GGA-PBEsol gives a neutral Ru vacancy (site 3 of 3) in Ru5CoAl6 (P4/mmm) (24-atom cell, from the pure elements) a formation energy E_f of 1.41 eV.
r²SCAN gives a Pb3SnSe3Te(110) slab (P4mm) (15.7 Å thick film) an ionization potential (IP) of 4.15 eV.
HSE gives Sc substituting for Ag in AgInSe2 (R-3m) (25% Sc) an electronic density of states near the Fermi level (within about 0.4 eV) of 0.207 states/eV per atom.
r²SCAN predicts that La2Zn3MnGe4 (P-4m2) has a unit-cell parameter a of 4.343 Å and a cell parameter along the c axis of 10.48 Å.
r2SCAN+rVV10 gives Mg7InCu2Ga2 (P1) (intermediate pair configuration) (remark: doubtful: it includes the strain energy of another functional's geometry) a pair binding energy (negative = bound) of -0.004 eV.
HISS gives Co substituting for Ga (6-fold site) in a sheet of Ga2S3 (1 in 16) a calculated largest E_g near the Fermi energy of 3.216 eV and a calculated HOMO-LUMO gap of 3.216 eV.
GGA-PBEsol gives CuAgAs2O4 (P1) a reciprocal of the direction-averaged inverse hole effective mass of 1.397 mₑ, a G_Hill of 15.06 GPa, a Hill-averaged Young's modulus of 38.76 GPa, a maximum phonon frequency at Γ (simulation cell) of 742.1 cm-1 and a ΔH_mix relative to CuAsO2 (C2) and AgAsO2 (C2) of 30.86 meV per atom.
HSE predicts that Cl_{O} (3-fold site) in CsOsNO3 (Pnma) (site fraction 1/12) has a calculated largest E_g near the Fermi energy of 2.003 eV, a calculated HOMO-LUMO gap of 1.981 eV, a total magnetic moment per cell of 1 Bohr magnetons and a largest local spin magnetic moment μ_spin of 0.322 Bohr magnetons.
r2SCAN+SOC gives LaCuIrGe2 (I-4m2) an electronic density of states near the Fermi level (within about 0.2 eV) of 0.578 states/eV per atom.
r²SCAN predicts that a MgLaPd2Al(100) slab (P4/nmm) (10.7 Å thick film) has a work function Φ of 3.47 eV.
GGA-PBEsol gives antifluorite dipotassium polonide (remark: without LO-TO splitting) a highest-frequency Γ mode without LO–TO splitting of 105 cm-1.
HSE predicts that a (100) thin film of CaZn2GaAl (approximately 10 Å in thickness, {100}-oriented in the parent tetragonal frame, indium in place of the outermost aluminum) has a calculated VBM–CBM gap of 0.00 eV.
HSE gives a CdHgS2(100) slab (P-4m2) (6.2 Å thick film) a calculated VBM–CBM gap of 2.09 eV.
HSEsol predicts that the (0001) surface of V4Cr2Mn3 (P-3m1) (14.9 Å film) (remark: doubtful: it includes the strain energy of another functional's geometry) has a surface energy per unit area of 3.92 J/m2.
HSE gives V4N3 (I4/mmm) (remark: doubtful: it includes the strain energy of another functional's geometry) a formation enthalpy of -1.08 eV per atom.
r²SCAN gives LaYCu2S2Te2 (Pc) a cell volume per atom of 22.8 Å3/atom.
GGA-PBEsol gives neutral V_{Pt} (site 3 of 3) in Pt5AgZn6 (Cmmm) (36-atom supercell, referenced to the pure elements) a formation energy E_f of 1.48 eV.
r2SCAN-L gives a neutral Ni vacancy in YNiB4 (I4/mmm) (24-atom cell, from the pure elements) (remark: doubtful: it includes the strain energy of another functional's geometry) a formation energy E_f of 2.50 eV.
GGA-PBEsol predicts that Ga_{W} (14-fold site) in β-wolfram (site fraction 1/32) has an electronic density of states near the Fermi level (within about 0.4 eV) of 0.465 states/eV per atom.
GGA-PBEsol predicts that an yttrium hypocarbide(001) slab (Fd-3m) (10.2 Å thick film) has a surface energy per unit area of 0.97 J/m2.
DFT-LDA predicts that the (0001) surface of MnPt2Al4 (R-3m) (13.5 Å film) has an electronic density of states near the Fermi level (within about 0.2 eV) of 0.709 states/eV per atom, a spin polarisation in the vicinity of the Fermi level of -72.46 % and a largest local spin magnetic moment μ_spin of 1.839 Bohr magnetons.
HSEsol gives a (001) film of ZrNb2Mo2 (about 9 Å thick (on the ordered crystal's own axes), with W for the outermost Mo) a calculated VBM–CBM gap of 0.00 eV.
PET-MAD-S 1.6 (machine-learned potential) gives the (100) surface of FrTl2Cl3 (I4/mmm) (7.0 Å film) a surface energy per unit area of 0.21 J/m2.
optB88-vdW predicts that neutral O_{i} in Cd7ZnTe8 (P3m1) (calculated in a cell of 48 atoms) has a calculated largest E_g near the Fermi energy of 0.647 eV and a calculated HOMO-LUMO gap of 0.647 eV.
EAM (force field) predicts that Cu2Ag4Au2Al (Cm) has an isotropic aggregate V_S of 1.828 km/s and a θ_D from the mean sound velocity of 244.1 K.
MS0 gives neutral Au_{i} in Au4Hf2ZrSn4 (I-42m) (33-atom supercell, referenced to the pure elements) (remark: doubtful: it includes the strain energy of another functional's geometry) a formation energy E_f of 0.35 eV.
GGA-PBEsol gives Rb2K2OBr2 (I4/mmm) (remark: without LO-TO splitting) a highest-frequency Γ mode without LO–TO splitting of 260 cm-1.
PBEsol+DMFT gives Ni_{Ir} (next to 1 Fe and 7 Ga) in FeIr6Ga5 (C2/m) (site fraction 1/12) a highest long-lived on-site d-electron moment in the paramagnetic (PM) phase of 2.785 Bohr magnetons and a largest unscreened (instantaneous) d-shell local moment of 2.930 Bohr magnetons.
PET-OMat-S+D3(BJ) (machine-learned potential) gives Sb_{S} (site 1 of 6) in Na2In2SiS6 (Cc) (site fraction 1/24) a substitutional energy of 2.71 eV.
r²SCAN gives Y3AlO (R-3m) a unit-cell parameter a of 6.673 Å and a cell parameter along the c axis of 8.178 Å.
HISS+SOC predicts that a (001) thin film of Mg4PdBi (film thickness ~10 Å, plane indexed on the ordered lattice, Zn replacing the outermost Mg atoms) has a work function Φ of 3.85 eV.
WC gives a Rb2CoO3(110) slab (Cmce) (7.8 Å thick film) (remark: not the ground state) a calculated VBM–CBM gap of 0.29 eV.